First-principles data

one-shot HSE06 on r²SCAN+rVV10 orbitals and geometries run on slab model of the monoclinic HfO2 (011) surface (P21/c, free-standing, 8 cation layers), with 5 H2O taken up on each face per 37 Å² cell (remark: not checked against measurements; some molecules are loosely bound and turn easily; sensitive to the arrangement of H) finished: ionisation energy minus that of the adsorbate-free film (taken from the bulk valence band edge, mean of both sides) = -0.91 eV